crystal & symmetry & case & functional & remark & result \\
\hline
gas-phase electron–IrHF collision process yielding the IrH⁺ fragment ion, a neutral F atom and 2 free electrons & - & - & r²SCAN-D4//ωB97X-D3(BJ) & not checked against measurements; a ground state's spin is unsure & thermochemical threshold energy at 0 K 12.90 eV \\
GaP (gallium phosphide) & No. 186 & shear displacement by [0001] across the (10$\bar{1}$0) plane, d = 2.22 Å between the atomic planes on either side of the cut & PBEsol on r²SCAN geometries & not checked against measurements & unstable stacking fault energy (relaxed only along the normal) 1630 mJ/m² \\
reaction CoCp(CO)2(g) + 1/2 H2(g) → Co(s) + CpH(g) + 2 CO(g) & - & - & rev-vdW-DF2 & this method missed its lab check, putting depositions too far uphill & electronic reaction energy 1.75 eV; reaction free energy with each gas at 1 bar (200 °C) 0.60 eV; reaction free energy with each gas at 1 bar (300 °C) 0.37 eV; reaction free energy with each gas at 1 bar (400 °C) 0.14 eV \\
surface step RhH(PF$_3$)$_2$* + H* → Rh(PF$_3$)$_2$* + H$_2$* on the (111) face of rhodium & - & - & RPBE//rev-vdW-DF2 & this method puts whole depositions too far uphill; a bond is so stretched that an adsorbate may be little more than its pieces; a ligand is bound by another atom than usual & reaction energy (each species adsorbed separately) 0.43 eV \\
Mo(110) (clean surface) & - & reaction SiMe3Cl → SiC3H9* + Cl* (SiMe3Cl = chlorotrimethylsilane), cell footprint 1.12 nm², gas pressure set to 10 Pa & transition-state theory on rev-vdW-DF2//r²SCAN+rVV10 & this method missed its lab check on sticking probabilities; with estimated vibrations & log10 of the net rate per site in s⁻¹, ignoring competing reactions (150 °C) 3.6; log10 of the net rate per site in s⁻¹, ignoring competing reactions (250 °C) 3.0; log10 of the net rate per site in s⁻¹, ignoring competing reactions (350 °C) 2.6; log10 of the net rate per site in s⁻¹, ignoring competing reactions (450 °C) 2.1 \\
sinoite (disilicon dinitride oxide) & - & substitutional P impurity at the O site & r²SCAN with HSE06 band edges & this method missed its lab check & lowest stable charge -1 e \\
ZrC (zirconium carbide) & No. 225 & vacancy-mediated Ru diffusion, substitutional on the C site, paired with V_C & optB86b-vdW on r²SCAN geometries & the same calculation in r2SCAN missed its lab check & activation energy of diffusion at a fixed vacancy concentration 1.75 eV \\
the aqueous cleavage of the In-O bond of In(OH)2(H2O)-OSn(OH)3 (a cluster model of an oxide of In, Ga, Zn or Sn, such as IGZO or ITO) by HF2⁻ & - & 3 further explicit waters, etchant at 1 mol/L, a path on which the metal first binds the new group & LC-ωPBE-D3(BJ)/SMD//B3LYP-D4 & this method missed its lab check; rough, as its top isn't a saddle; the metal has fewer neighbors than in many solids, so may react far more easily than its film; the metal may hold too few waters; ωB97M-V's barriers on metals are below measured ones; forms with a further bridge, which can be much lower, were left out & Gibbs energy barrier at 25 °C (largest rise from the reactants or any minimum reached first) 31.9 kJ/mol; log10 of the Eyring rate per bond in s⁻¹ (25 °C, 1 mol/L of etchant) 7.2 \\
W$_2$C (ditungsten carbide) & No. 162 & Ti interstitial defect & PBEsol on r²SCAN geometries & not checked against measurements & solution energy (against bulk Ti) 4.10 eV \\
NiCl$_2$(10$\bar{1}$4) surface & - & reaction Ni* + CO(g) → Ni(CO)* at a top Ni atom (originally bonded to 5 Cl), surface unit cell of 1.44 nm² & r²SCAN+rVV10 & not checked against measurements & reaction energy of the ligand's uptake -0.76 eV \\
interstitial O at the (103)[010] symmetric tilt grain boundary in C11b WSi$_2$ & - & one solute per 1.00 nm² of boundary area & PBEsol & not checked against measurements & Rice-Wang change in the work of separation per solute atom (negative if embrittling) (solute at its most stable site on either fracture surface) -3.28 eV \\
a free-standing (11-20) film of 10 cation layers cut from wurtzite (P63mc) ZnO & - & with 2 H2O taken up on each face per 29 Å² cell & one-shot HSE06 on r²SCAN+rVV10 orbitals and geometries & the same calculation in r2SCAN+rVV10 missed its lab check & surface energy (mean of both faces, relative to the crystal and free H2O at 0 K) -0.2 J/m²; energy change from the bare film (per H2O taken up, negative if favorable) -1.111 eV \\
amorphous InGaZnO_x (In/Ga/Zn molar ratio 5/1/3) & - & Zn atom (neighbours O at 1.96, 2.09, 2.22 and 2.29 Å; H at 1.68 Å; nearest metal Zn at 2.70 Å; 1.68 Å from the defect) at interstitial H (charge -1; as H on metal; nearest metals Zn at 1.7 Å, Zn at 1.8 Å, Zn at 1.9 Å, In at 3.3 Å and In at 3.3 Å) & HSE06 ΔSCF on r²SCAN geometries & not checked against measurements; a learned potential made the glass; usually not the lowest form at this charge; without the cell's charged background, about 0.2 eV higher per unit of positive charge & core-level Zn 2p binding-energy shift (relative to its element's mean in the defect-free film) 0.11 eV \\
pristine TiN(100) & - & reaction Ru(chd)(CO)3 → Ru(chd)(CO)2* + CO* (Ru(chd)(CO)3 = tricarbonyl(1,3-cyclohexadiene)ruthenium) at a full inhibitor layer of pyridine (bound by pyridine → C5H4N* + ½ H2; 4.5 per nm²), less one molecule per cell,, cell footprint 1.78 nm², gas pressure set to 10 Pa & transition-state theory on rev-vdW-DF2//r²SCAN+rVV10 & not checked against measurements; the product can fall back, so it assumes a further step that takes 1 s; with estimated vibrations & log10 of the net rate per site in s⁻¹, ignoring competing reactions (150 °C) -19.3; log10 of the net rate per site in s⁻¹, ignoring competing reactions (250 °C) -18.5; log10 of the net rate per site in s⁻¹, ignoring competing reactions (350 °C) -17.9 \\
isolated neutral Cu–Cs atom pair & - & lowest unrestricted SCF solution located & scalar-relativistic Hartree-Fock & unlike r2SCAN's & net number of unpaired spins (0.6 Å apart) 2 \\
the gas-phase reaction SnF2Cl2 → SnF2Cl + Cl & - & - & r²SCAN-D4//PBE0-D3(BJ) & - & bond dissociation enthalpy at 298 K 343.0 kJ/mol \\